mBJ predicts that SrPbSe₂ [#166] (on the lattice of CaPbSe2) has a calculated band gap Eg of 2.23 eV.